First-principles data

crystal; symmetry; case; theory; MLIP molecular adsorption energy of CO (MLIP-relaxed structures) [eV]
Sc2Pd; Fd-3m; (111) surface; PET-MAD; -3.31
Zr2AlSi; Amm2; (001) surface; PET-MAD; -2.07
Ni4Co4Fe; I4/mmm; (301)-oriented surface; PET-MAD; -2.39
Pt2Ni3; P-1; (01-1)-oriented surface; PET-MAD; -2.40